Calculated properties

bixbyite yttrium sesquioxide, N(O)-Ge(Y) complex, charge -1, spin 1/2, on the Y site with 6 O at a mean 2.28 Å, about C1 symmetry, nucleus: O with 3 Y at 2.13 to 2.22 Å, 2.98 Å from the atom with the most spin / HSE06 (remark: this charge is never the stable one) / a_iso(¹⁷O): -34.2 MHz / A_dip(¹⁷O) (A∥ = A_iso + 2A_dip): -7.47 MHz / nuclear quadrupole coupling constant of ¹⁷O: -1.46 MHz / asymmetry parameter η: 0.79 / net spin within the atom's Voronoi cell: 0.062 electrons / atomic s spin population ρs (PAW sphere): 0.004 electrons
α-Al2O3 in R-3c, Ru on Al's site, charge +1, spin 1, about C1 symmetry, nucleus: O with 3 Al at 1.85 to 2.00 Å and 1 Ru at 1.96 Å, 1.96 Å from the atom with the most spin / PBEsol on HSE06 geometries / a_iso(¹⁷O): -2.46 MHz / A_dip(¹⁷O) (A∥ = A_iso + 2A_dip): -7.15 MHz / nuclear quadrupole coupling constant of ¹⁷O: -3.39 MHz / net spin within the atom's Voronoi cell: 0.085 electrons
zirconium(IV) silicate in No. 141, H(i)-H(i) complex, charge -1, spin 1/2, about C1 symmetry, nucleus: O with 1 Si at 1.61 Å and 2 Zr at 2.18 to 2.27 Å, 2.27 Å from the atom with the most spin / r2SCAN on HSE06 geometries (remark: this charge is never the stable one; in a test radical the isotropic part was over 25% off the all-electron value) / a_iso(¹⁷O): -0.06 MHz / A_dip(¹⁷O) (A∥ = A_iso + 2A_dip): -1.77 MHz
baddeleyite (zirconium(IV) oxide), Os(Zr), charge +3, spin 1/2, about C1 symmetry, nucleus: O with 1 Os at 1.94 Å and 3 Zr at 2.25 to 2.41 Å, 1.94 Å from the atom with the most spin / DD-PBE0 on HSE06 geometries / a_iso(¹⁷O): -3.18 MHz / A_dip(¹⁷O) (A∥ = A_iso + 2A_dip): -10.2 MHz / nuclear quadrupole coupling constant of ¹⁷O: -6.27 MHz / net spin within the atom's Voronoi cell: 0.050 electrons
tetragonal strontium titanium trioxide in No. 140, Au(Ti), charge 0, spin 1/2, about C1 symmetry, nucleus: O with 1 Ti at 1.87 Å, 1 Au at 2.14 Å and 3 Sr at 2.54 to 2.89 Å, 2.14 Å from the atom with the most spin / DD-PBE0 on HSE06 geometries (remark: this charge is never the stable one; some of the distortion may be the host's own) / a_iso(¹⁷O): -110 MHz / A_dip(¹⁷O) (A∥ = A_iso + 2A_dip): -32.5 MHz / nuclear quadrupole coupling constant of ¹⁷O: -5.35 MHz / net spin within the atom's Voronoi cell: 0.200 electrons
rocksalt magnesium monoxide, V(O)-N(O) complex, charge +2, spin 1/2, about C2 symmetry, nucleus: O with 6 Mg at 2.06 to 2.18 Å, 2.89 Å from the atom with the most spin, mean of 2 alike / HSE06 / a_iso(¹⁷O): -5.34 MHz / A_dip(¹⁷O) (A∥ = A_iso + 2A_dip): -4.54 MHz / nuclear quadrupole coupling constant of ¹⁷O: -0.69 MHz / asymmetry parameter η: 0.83 / net spin within the atom's Voronoi cell: 0.024 electrons / atomic s spin population ρs (PAW sphere): 0.001 electrons
monoclinic hafnium(IV) oxide in No. 14, Ba(Hf), charge -1, spin 1/2, about C1 symmetry, nucleus: O with 1 O at 2.04 Å and 4 Hf at 2.12 to 2.75 Å, with the most spin / r2SCAN on HSE06 geometries (remark: this charge is never the stable one; in a test radical the isotropic part was over 25% off the all-electron value) / a_iso(¹⁷O): -109 MHz / A_dip(¹⁷O) (A∥ = A_iso + 2A_dip): -83.1 MHz
alpha-quartz SiO2 in P3221, Mg on Si's site next to interstitial Cu, charge +2, spin 3/2, about C1 symmetry, nucleus: O with 1 Si at 1.62 Å, 1 Mg at 1.91 Å and 1 Cu at 1.92 Å, 3.24 Å from the atom with the most spin / PBEsol on HSE06 geometries / a_iso(¹⁷O): -14.3 MHz / A_dip(¹⁷O) (A∥ = A_iso + 2A_dip): -6.98 MHz / net spin within the atom's Voronoi cell: 0.178 electrons
β-gallium sesquioxide, Fe(Ga), charge -1, spin 2, on the Ga site with 6 O at a mean 2.00 Å, about Cs symmetry, nucleus: O with 2 Ga at 1.80 to 1.89 Å and 1 Fe at 2.08 Å, 2.08 Å from the atom with the most spin, mean of 2 alike / HSE06 / a_iso(¹⁷O): -11.2 MHz / A_dip(¹⁷O) (A∥ = A_iso + 2A_dip): -1.73 MHz / nuclear quadrupole coupling constant of ¹⁷O: -4.51 MHz / asymmetry parameter η: 0.74 / net spin within the atom's Voronoi cell: 0.046 electrons / atomic s spin population ρs (PAW sphere): 0.005 electrons
zircon-type hafnium(IV) silicate, Si(Hf)-N(O) complex, charge -2, spin 1/2, about C1 symmetry, nucleus: O with 1 Si at 1.60 Å and 1 Hf at 2.11 Å, 2.5 Å from the atom with the most spin / DD-PBE0 on HSE06 geometries / a_iso(¹⁷O): -71.2 MHz / A_dip(¹⁷O) (A∥ = A_iso + 2A_dip): -5.48 MHz / nuclear quadrupole coupling constant of ¹⁷O: -2.48 MHz / net spin within the atom's Voronoi cell: 0.051 electrons
hafnium zirconate in No. 7, V(O)-Sc(Hf) complex, polar orthorhombic phase, Hf and Zr in alternate (001) planes, charge +2, spin 1/2, on the O site with 2 Hf and 1 Zr at a mean 2.11 Å, about C1 symmetry, nucleus: O with 2 Zr at 2.17 to 2.27 Å and 1 Sc at 2.24 Å, with the most spin / HSE06 / a_iso(¹⁷O): -47.8 MHz / A_dip(¹⁷O) (A∥ = A_iso + 2A_dip): -121 MHz / nuclear quadrupole coupling constant of ¹⁷O: -13.7 MHz / asymmetry parameter η: 0.07 / net spin within the atom's Voronoi cell: 0.808 electrons / atomic s spin population ρs (PAW sphere): 0.012 electrons
bixbyite diindium trioxide in No. 206, Mo(In)-Mg(In) complex, charge +1, spin 1/2, on the In site with 6 O at a mean 2.18 Å and the In site with 6 O at a mean 2.19 Å, about C1 symmetry, nucleus: O with 1 Mo at 1.97 Å and 3 In at 2.27 to 2.36 Å, 1.97 Å from the atom with the most spin / PBEsol on HSE06 geometries / a_iso(¹⁷O): -5.14 MHz / A_dip(¹⁷O) (A∥ = A_iso + 2A_dip): -6.30 MHz / nuclear quadrupole coupling constant of ¹⁷O: 1.95 MHz / net spin within the atom's Voronoi cell: 0.045 electrons
wurtzite zinc monoxide, N(O)-In(Zn) complex, charge +1, spin 1/2, about C1 symmetry, nucleus: O with 4 Zn at 1.96 to 2.05 Å, 3.19 Å from the atom with the most spin / DD-PBE0 on HSE06 geometries / a_iso(¹⁷O): -7.19 MHz / A_dip(¹⁷O) (A∥ = A_iso + 2A_dip): -7.91 MHz / nuclear quadrupole coupling constant of ¹⁷O: -0.87 MHz / net spin within the atom's Voronoi cell: 0.044 electrons
hexagonal lanthanum sesquioxide in No. 164, N(O)-Ge(La) complex, charge +3, spin 1/2, on the O site with 4 La at a mean 2.39 Å, about C1 symmetry, nucleus: O with 5 La at 2.42 to 2.99 Å, 3.08 Å from the atom with the most spin / DD-PBE0 on HSE06 geometries / a_iso(¹⁷O): -6.29 MHz / A_dip(¹⁷O) (A∥ = A_iso + 2A_dip): -4.60 MHz / nuclear quadrupole coupling constant of ¹⁷O: 0.96 MHz / net spin within the atom's Voronoi cell: 0.027 electrons
rutile titanium(IV) oxide, Mn(Ti), charge +1, spin 2, about C1 symmetry, nucleus: O with 1 Mn at 1.96 Å and 2 Ti at 2.19 Å, 1.96 Å from the atom with the most spin / PBEsol on HSE06 geometries (remark: a lower, rearranged state exists) / a_iso(¹⁷O): -3.80 MHz / A_dip(¹⁷O) (A∥ = A_iso + 2A_dip): -17.3 MHz / nuclear quadrupole coupling constant of ¹⁷O: -3.79 MHz / net spin within the atom's Voronoi cell: 0.459 electrons